First-principles data

A Ga_Al-Y_Al pair in sapphire (Al2O3) (charge -1, spin 1/2, about C1 symmetry, nucleus: Al with 6 O at 1.70 to 2.05 Å, 3.82 Å from the atom with the most spin) was studied in DD-PBE0 on HSE06 geometries (remark: this charge is never the stable one), where its ²⁷Al CQ equals -13.9 MHz and its Voronoi spin population of the atom equals 0.005 electrons. Within DD-PBE0 on HSE06 geometries, a Mg_Al-V_Al pair in wurtzite AlN (charge 0, spin 1, about Cs symmetry, nucleus: Al with 4 N at 1.87 to 1.88 Å, 3.81 Å from the atom with the most spin, mean of 2 alike) (remark: the ground state is unsure; may be spin-contaminated) is found to have a ²⁷Al CQ of 3.30 MHz and a Voronoi spin population of the atom of 0.001 electrons.